Formula, Symmetry, System, Functional, Remark, Result
4H-SiC(11-20) that is otherwise covered with H, -, "reaction H(g) + CH3* → CH4(g) (abstraction by a radical) at a surface Si atom, H adsorbed on a neighbouring C atom, 1.07 nm² slab cell", ωB97M-V//r²SCAN+rVV10, not checked against measurements, "pre-desorption reaction energy, from separated reactants to adsorbed products -0.97 eV; desorption energy of the gaseous product 0.15 eV"
Ga vacancy with added 2 H near the interface of amorphous Al2O3 on amorphous InGaZnO4, -, 2.2 angstroms inside the InGaZnO4 (amorphous) from interface 1, HSE06, one site in one model, "net spin moment, q = +1 0.00 μ_B"
clean monoclinic HfO2(001) surface, -, "C atom (bonded to 3 H and C, and to Hf of the surface; one of 2 alike) of intact adsorbed ZnEt2, areal coverage of 0.95 per square nanometer", r²SCAN on r²SCAN+rVV10 geometries, "the surface is metastable, as it has a lower form", "Bader charge on C in the ground state 0.04 e; net Bader charge of the core-ionized carbon atom, core-hole charge included -1.05 e; gain in QTAIM electron population of the adsorbate due to the core hole (exaggerates the charge transfer) 0.17"
thermal ALD of Ni on Ni(111) using Ni(dmap)2 followed by HCOOH, -, "doses: 10 Pa for 2 s then 100 Pa for 10 s, with 5 s purges, dmap: 1-dimethylamino-2-propoxide", a mean-field microkinetic model on r²SCAN+rVV10//rev-vdW-DF2 (worse than guessing on published processes), "this model missed its lab check; the model has no sink for the precursor's carbon, so any that stays limits growth; no growth of Ni, with solid C favoured; that may be false, as this functional puts deposition too far uphill", net Ni deposition per ALD cycle at 100 °C 0.00 atoms/nm²
diamond cubic Si, Fd-3m, "S on Si's site next to S on Si's site, charge +1, spin 1/2, about D3d symmetry, nucleus: Si with 4 Si at 2.35 to 2.37 Å, 3.8 Å from the atom with the most spin, mean of 12 alike", PBEsol on HSE06 geometries, probably depends on the cell's size; sensitive to the k-mesh, Voronoi spin population of the atom 0.009 electrons
(CH3)2NNH2* → CH3N(CH2)NH2* + H* on Rh(111) precovered with 6.0 Cl/nm², -, 1.01 nm² surface supercell, harmonic transition-state theory on rev-vdW-DF2, "this method missed its lab check on clean surfaces' barriers; may be too fast, as any rise to the separated fragments isn't counted", log10 of the forward rate coefficient in s⁻¹ at 200 °C 7.2; log10 of the forward rate coefficient in s⁻¹ at 300 °C 8.2; log10 of the forward rate coefficient in s⁻¹ at 400 °C 8.9
amorphous phase of Y2Si2O7, -, "reaction Si-O + NH3 → Si-NH2 + H-O of one molecule with one Si-O bond, single typical site, bond length 1.64 Å, target Si coordination: 4 O, leaving O coordination: 2 Si and 1 Y, angles to the bond at O: 101°, 121°", r²SCAN+rVV10, "barely checked against measurements; a learned potential made the glass; other bonds change too; probably about 0.2 eV too low, to judge by coupled cluster on molecules; the search is unsure in glasses with a metal; the highest of 2 saddles", Ea (from the molecule's lowest state next to the bond) 0.21 eV
supported Re_5 cluster on bare c-TaN(100) with a distorted substrate, -, -, PBEsol, "a soft, vacancy-free slab, unlike the real crystal; the same calculation in r2SCAN+rVV10 missed its lab check; reactions weren't searched for, so a lower one may exist", energy difference E(surface bonds broken) − E(lowest intact form) -0.78 eV
hexagonal hafnium diboride, P6/mmm, "AlB2 prototype, [10-10] tensile loading, all other stresses zero", r²SCAN, -, transverse strain along [-12-10] at 12.5% tensile strain -1.1 %; transverse strain along [-12-10] at 13.8% tensile strain -1.2 %; transverse strain along [-12-10] at 15% tensile strain -1.3 %
borosilicate glass with 4 B per 15 Si and one extra Ni atom, -, "net charge 0, mean of the cells", DD-PBE0 on r²SCAN geometries, not checked against measurements; the glass is a bond-switching model; an electronic state is unsure, ΔE‡ for 10 Å migration from the lowest-energy site 1.10 eV
elementary step Hf(HF)(NH)F2* → Hf(NH)F2* + HF* on HfN(100) with mixed Hf/N termination, -, -, harmonic transition-state theory on RPBE//rev-vdW-DF2, "freeing the products takes more than this barrier; no saddle, as the path falls straight to the products; a reactant or product has no intact minimum", log10 of the forward rate coefficient in s⁻¹ at 200 °C 13.0; log10 of the forward rate coefficient in s⁻¹ at 300 °C 13.1; log10 of the forward rate coefficient in s⁻¹ at 400 °C 13.1
Pt2Al3, P-3m1, "free-standing 0.49 nm diameter [2-1-10] nanowire, 5 atoms per repeat, as Al3Pt2", PBEsol on rescaled r²SCAN geometries, not checked against measurements; partly reconstructed from the ideal cut, energy per atom relative to the bulk crystal at 0 K 1.498 eV atom⁻¹; surface excess energy based on nominal area at 0 K 1.85 J/m2
gaseous Rh(GeH2Cl)Cl2, -, -, PBE0-D3(BJ)//ωB97X-D3(BJ), -, singlet–triplet energy difference (singlet minus triplet) 13.2 kJ mol⁻¹
H interstitial in amorphous In-Mg-O (In:Mg = 5:1), -, -, r²SCAN, "a learned potential made the glass; not checked against measurements; leaves out levels buried in the valence band; some of its traps are shallow in r2SCAN, and may ionise in a larger cell", "site-to-site standard deviation of the filled KS defect state, q = -1, hydroxyl plus two trapped electrons 0.32 eV"
near-interface Si_Al in an a-Al2O3/a-SiO2 stack, -, "layer: amorphous Al2O3, distance from interface 2: 1.7 Å, bonded atoms: 4 O", HSE06, one site in one model; a metastable level; the glass itself may hold the carrier; includes a wider rearrangement of the stack; not converged with the cell's size; this method missed its lab check; includes rebonding, "vertical trap level ET − EV(a-Al2O3) for charge 0 → +1 2.29 eV; ionic relaxation energy in charge state +1 after a vertical transition from charge state 0 2.92 eV; offset ΔQ of the potential energy minima in the configuration coordinate diagram, +1/0 5.4 amu^½ Å"
diamond-cubic Ge, Fd-3m, "Si on Ge's site next to interstitial H, at the measured lattice, charge 0, spin 1/2, about C3v symmetry, nucleus: Ge with 4 Ge at 2.44 to 2.45 Å, 8.41 Å from the atom with the most spin, mean of 3 alike", r²SCAN on HSE06 geometries, this charge is never the stable one; probably depends on the cell's size, Voronoi spin population of the atom 0.012 electrons